First-principles data

DD-PBE0 on HSE06 geometries gives Mo on the Al site (Mo_Al) in α-alumina (R-3c, No. 167) (charge +1, spin 1, about C1 symmetry, nucleus: Al with 6 O at 1.85 to 1.98 Å, 3.55 Å from the atom with the most spin, mean of 2 alike) an e²qQ/h of ²⁷Al of 1.55 MHz and a net spin within the atom's Voronoi cell of 0.003 electrons.
PBEsol on HSE06 geometries gives Be on Al's site next to Li on Al's site in wurtzite AlN (P63mc) (charge -1, spin 1, about C1 symmetry, nucleus: Al with 4 N at 1.88 to 1.89 Å, 1.89 Å from the atom with the most spin) an e²qQ/h of ²⁷Al of -2.84 MHz and a net spin within the atom's Voronoi cell of 0.003 electrons.